When Cs$_{4}$Se$_{4}$Zr in P$\bar{4}$2$_{1}$c is calculated with GGA-PBE, the V/N is 45.1 Å^3/atom.
When NiHAsO$_{4}$·H$_{2}$O in Cmc2$_{1}$ is calculated with r2SCAN+U, the D$_{calc}$ is 3.25 g/cm^3 and the E$_{hull}$ (compound itself excluded from the hull) is 17 meV per atom.
We ran r2SCAN+rVV10 on Al$_{2}$PbS$_{4}$ in I422 and found that its V/N is 22.9 Å^3/atom.
When F$_{6}$RbTa in Fm$\bar{3}$m is calculated with r²SCAN, the D$_{calc}$ is 3.00 g/cm^3, the E$_{hull}$ (compound itself excluded from the hull) is 27 meV per atom and the E$_{coh}$ is 5.24 eV/atom.
When Sr2AlRuO6 in Fm-3m is calculated with r²SCAN, the μ$_{0M}$ is 0.00 T and the energetic preference for ferromagnetism over the lowest-lying alternative ordering is -83 meV per magnetic atom.
We ran r²SCAN on B$_{2}$BeRe$_{6}$ in I4/mcm and found that its calculated energy band gap is 0.00 eV.
When Cl$_{4}$MnZn in P2/m is calculated with r2SCAN+U+rVV10, the D$_{calc}$ is 3.31 g/cm^3 and the E$_{hull}$ (compound itself excluded from the hull) is 13 meV per atom.
When Ge$_{3}$I$_{8}$Y$_{8}$ in R$\bar{3}$m is calculated with GGA-PBE, the formation enthalpy is -1.18 eV/atom.
When AgLa$_{2}$NiO$_{5}$ in P4/mbm is calculated with r²SCAN, the D$_{calc}$ is 6.65 g/cm^3, the E$_{hull}$ (compound itself excluded from the hull) is 200 meV per atom and the E$_{coh}$ is 5.53 eV/atom.
We ran r2SCAN+D4 on LiAsTeS in Pmc21 and found that its magnetic moment per atom is 0.00 μB/atom.
When CaPdSi$_{3}$ in I4mm is calculated with r²SCAN, the D$_{calc}$ is 4.36 g/cm^3, the E$_{coh}$ is 4.56 eV/atom and the N(E$_{F}$) is 0.29 per eV per atom.
When BaLiSb in P6$_{3}$/mmc is calculated with GGA-PBE, the magnetic moment per atom is 0.00 μB/atom.
We ran r²SCAN on NiSTh in P6$_{3}$/mmc and found that its D$_{calc}$ is 10.08 g/cm^3, its E$_{hull}$ (compound itself excluded from the hull) is 173 meV per atom, its E$_{coh}$ is 5.78 eV/atom and its N(E$_{F}$) is 0.14 per eV per atom.
When Li4PbO4 in Cmcm is calculated with HSE, the calculated minimum vertical gap between the valence and conduction bands is 3.14 eV, the D$_{calc}$ is 5.08 g/cm^3 and the E$_{hull}$ (compound itself excluded from the hull) is -26 meV per atom. When it is measured, the density is 4.98 g/cm³ (orthorhombic).
We ran HSE06+D3 on I$_{2}$O$_{6}$Sr in R$\bar{3}$ and found that its formation enthalpy is -0.98 eV/atom. When I2O6Sr (P-1) is measured, the formation enthalpy is -1019.2 kJ/mol (298 K).
We ran r²SCAN on Al$_{4}$Mn$_{3}$Si$_{2}$ in I4/mmm and found that its D$_{calc}$ is 4.82 g/cm^3, its E$_{hull}$ (compound itself excluded from the hull) is 27 meV per atom, its E$_{coh}$ is 3.98 eV/atom and its N(E$_{F}$) is 0.13 per eV per atom.
We ran HSE on CdGeS$_{4}$Zn in I$\bar{4}$ and found that its calculated minimum vertical gap between the valence and conduction bands is 3.36 eV and its D$_{calc}$ is 3.80 g/cm^3.
We ran r²SCAN on Ba2MnPb2 in Ibam and found that its magnetic moment per atom is 0.00 μB/atom.
When wurtz-stannite CdGeLi$_{2}$O$_{4}$ is calculated with GGA-PBE, the D$_{calc}$ is 4.50 g/cm^3, the E$_{hull}$ (compound itself excluded from the hull) is -36 meV per atom and the E$_{coh}$ is 4.29 eV/atom.
We ran r2SCAN+rVV10 on CsTiBr4 in Cmcm and found that its largest local moment is 0.85 μ_B, its μ$_{0M}$ is 0.00 T and its energetic preference for ferromagnetism over the lowest-lying alternative ordering is -17 meV per magnetic atom.
We ran diffusion Monte Carlo on cohesion (with LDA's fixed nodes) on BeN$_{2}$Si in Pmc2$_{1}$ and found that its atomisation energy per atom calculated with diffusion QMC is 5.87 eV/atom.
We ran GGA-PBE on B$_{5}$Ce in P4/mmm and found that its magnetic moment per atom is 0.00 μB/atom.
When Heusler InPd$_{2}$Tm is calculated with r²SCAN (remark: 4f moments left out), the magnetic moment per atom is 0.00 μB/atom.
When H$_{9}$MgRe in P$\bar{6}$ is calculated with r²SCAN, the magnetic moment per atom is 0.00 μB/atom.